Calculated properties

compound, case, theory, remark, result
Si–Si scission by 2 HF(aq) in Si(SiH₃)(OH)₂-SiH₃ (Si cluster model), "1 M pre-complexed etchant, +3 explicit H2O, associative route", ωB97M-V/SMD//B3LYP-D4, this method missed its lab check, E_elec(RC) rel. to isolated reactants -34.6 kJ/mol; electronic energy of TS1 (Si–F bond formation and 3 H transfers) relative to the separated reactants -9.2 kJ/mol; Eel(adduct intermediate) − Eel(separated reactants) -14.0 kJ/mol; electronic energy of the second transition state relative to the separated reactants (Si-Si breaks and 3 H transfers) 16.1 kJ/mol; electronic energy of the post-reaction complex with respect to the separated reactants -168.5 kJ/mol
gas-phase protolysis Ir(MeCp)(cod) + CH3OH → Ir(CH3O)(cod) + MeCpH, "MeCpH: 1-methylcyclopentadiene, cod: 1,5-cyclooctadiene", transition-state theory with Eckart tunneling on ωB97M-V//ωB97X-D3(BJ), "this method missed its lab check on rates; part of the path wasn't followed, so the barrier may be higher", log10 of the bimolecular rate constant in cm³/(molecule·s) at 100 °C (high-pressure limit) -35.2; log10 of the bimolecular rate constant in cm³/(molecule·s) at 200 °C (high-pressure limit) -29.4; log10 of the bimolecular rate constant in cm³/(molecule·s) at 300 °C (high-pressure limit) -26.0; log10 of the bimolecular rate constant in cm³/(molecule·s) at 400 °C (high-pressure limit) -24.1
intermediate 1 for NH₃-assisted Si-N hydrolysis of Si(NHSiH₃)₂F-NHSiH₃ (Si3N4 cluster model) in water, "3 further explicit waters, etchant at 1 mol/L, associative path; at this point: adduct", B3LYP-D4/C-PCM, -, distance between the central Si and the leaving N 1.772 angstrom; new Si–O bond length 1.795 angstrom; angle between the newly formed bond and the leaving-group bond 93 deg
"Si(111), with one Cl on each top Si atom, after replacing 7.8 Cl per nm² by F", "removal of one surface atom as SiF2(g), 1.15 nm² cell", HSE06//r2SCAN+rVV10, not checked against measurements; an upper bound, "minimum removal energy over the sites sampled, any ligands coming from the surface 5.09 eV"
the aqueous oxidation of the Si-P bond of SiH2(OH)-PH2 (a cluster model of phosphorus-doped silicon) by H2O2, "3 further explicit waters, etchant at 1 mol/L, multistep oxidation", ωB97M-V/C-PCM//B3LYP-D4, this method missed its lab check; the change with temperature is unreliable; leaves out a competing branch in which the oxidant splits, log10 of the reaction rate per bond in 1/s from the Eyring equation at 80 °C with 1 M etchant -3.8
reaction of an adsorbed hydrogen atom with TiF₂* to produce surface-bound TiF and HF species on the Si-terminated C49-TiSi₂(021) facet (unit cell with a < c < b), -, harmonic transition-state theory on r2SCAN+rVV10//rev-vdW-DF2, "the same calculation in rev-vdW-DF2 missed its lab check on barriers; the saddle is only one stage's, and another may be higher; DFT didn't follow the whole path", "300 °C reverse rate constant per site at unit coverages, log10(k/s⁻¹) 10.9"
wurtzite zinc monoxide, "point defect V_Zn, charge -1, spin 1/2, about Cs symmetry, nucleus: Zn with 4 O at 1.96 to 1.98 Å, 4.82 Å from the atom with the most spin, mean of 2 alike", HSE, -, spin density integrated over the atom's Voronoi cell 0.001 electrons; local p-channel spin population (PAW-sphere projection) 0.001 electrons; d-orbital spin population in the atom's PAW sphere 0.001 electrons
reaction GeHI₂⁺(g) → GeI₂⁺(g) + H(g), -, ωB97M-V//ωB97X-D3(BJ), not checked against measurements, dissociation energy D_0 2.82 eV
reaction Al(acac)I* → AlI* + acac* on Al-terminated θ-CuAl2(001), acac: acetylacetonate, RPBE//rev-vdW-DF2, this method puts whole depositions too far uphill; the surface itself rearranges, ΔE_rxn (species adsorbed separately) 0.40 eV
α-quartz silicon(IV) oxide, "(Mg_Si–As_Si) defect complex, charge 0, spin 1/2, about C1 symmetry, nucleus: O with 1 Si at 1.61 Å and 1 Mg at 1.90 Å, with the most spin", DD-PBE0 on HSE06 geometries, "HSE06, which gave the structure, may spread the hole too far", ¹⁷O Fermi contact term -50.3 MHz; ¹⁷O dipolar hyperfine coupling T (A∥ = a_iso + 2T) -106 MHz; eQV_zz/h at the ¹⁷O nucleus -11.8 MHz; spin density integrated over the atom's Voronoi cell 0.682 electrons
gas-phase reaction SiI(NMe2)3 → Si(NMe2)3 + I, -, ωB97M-V//PBE0-D3(BJ), -, BDE_298 343.7 kJ/mol; ΔGr at 298 K and 1 bar 299 kJ/mol; ΔGr at 500 K and 1 bar 269 kJ/mol; ΔGr at 700 K and 1 bar 239 kJ/mol
the reaction Ni(cyclo[CCHCHCHCH])* → Ni* + cyclo[CCHCHCHCH]* on Ni(111), -, RPBE//rev-vdW-DF2, this method puts whole depositions too far uphill, ΔE_rxn (species adsorbed separately) 0.70 eV